{"formula": "triclinic F6Fr2O2", "sg": "P1", "xc": "r²SCAN", "mean Bader charge (Fr) [e]": 0.96, "mean Bader charge (O) [e]": 0.27, "mean Bader charge (F) [e]": -0.41}